DFT results

r2SCAN predicts that monoclinic BaGaBi2 (C2/m) has a ΔHf of -0.53 eV/atom.
PBEsol gives the (10-12) facet of hexagonal Y10In3Bi3 (P-62m) a surface energy σ of 1.06 J/m².
r2SCAN predicts that the (1 0 2) facet of tetragonal La5Si3O (I4/mcm) has a surface energy σ of 0.89 J/m².
r2SCAN, harmonic gives orthorhombic Ga2TiO5 (Cmcm) a min. optical phonon freq. at Γ (DFT-r2SCAN, neg. if imag.) of 85 1/cm, a r2SCAN maximum zone-center phonon frequency without the nonanalytic correction of 841 1/cm, a DFT (r2SCAN) frequency of the lowest-lying period-doubling lattice mode (imaginary taken as negative) of -24 1/cm, a largest imaginary phonon frequency (r2SCAN, given as negative, 0 if none) of -39 1/cm and an ω_max (r2SCAN) of 871 1/cm.
r2SCAN gives monoclinic NdGaC (C2/m) a mean atomic volume of 19.2 Å³ per atom.
PBEsol gives trigonal Cu2In3 (P-3m1) a ρ of 8.27 g/cc, an energy relative to competing phases of 75 meV per atom and a N(EF) of 0.37 per eV per atom.
Boltzmann equation in PET-OMat, on a structure that the potential relaxed and DFT didn't predicts that rhombohedral CdSnF6 (R-3) (temperature: 300) has a proportion of lattice thermal conductivity due to interband phonon tunnelling at 300 K (Boltzmann transport, machine-learned interatomic potential) of 15.24 %, a proportion of heat-carrying phonon scattering due to 4-phonon interactions at 300 K (Peierls-Boltzmann equation, machine-learning force field) of 27.2 %, a phonon mean free path at 50% cumulative lattice thermal conductivity at 300 K (BTE, machine-learning potential) of 10.9 nm, an aa component of the lattice thermal conductivity tensor at 300 K (phonon Boltzmann equation, ML interatomic potential) of 1.67 W/(m·K), a κ_lat along the b axis at 300 K from the phonon Boltzmann equation with a machine-learned potential of 1.67 W/(m·K) and a c-axis κ_lat at 300 K from Boltzmann transport with a machine-learned force field of 2.34 W/(m·K).
r2SCAN predicts that tetragonal Mn4N3 (I4/mmm) has a total magnetic moment per atom of 0.11 μB per atom.
Boltzmann equation in r2SCAN+rVV10 predicts that ZnBe2S3 (Fdd2) has a fraction of the phonon thermal conductivity carried by interband tunneling at 300 K (r2SCAN BTE) of 1.00 %, an average relative linewidth ⟨Γ/ω⟩ at 300 K from the r2SCAN phonon Boltzmann equation of 0.60 % and a κl,avg (300 K, phonon BTE, r2SCAN) of 20.54 W/(m·K).
r2SCAN predicts that the (1 1 1) facet of tetragonal Sr2ZnAl7 (P-4m2) has a surface energy σ of 0.94 J/m².
r2SCAN gives trigonal Sc2Zr3N4 (P-3m1) (remark: the magnetic order is undecided) a maximum on-site magnetic moment of 0.06 μB, a magnetisation μ0M of 0.04 T and an unsigned degree of spin polarisation at EF of 30 %.
r2SCAN+rVV10 predicts that the (01-12) facet of rhombohedral Ga3O3N (R-3m) (remark: may be polar) has a surface energy σ of 2.03 J/m².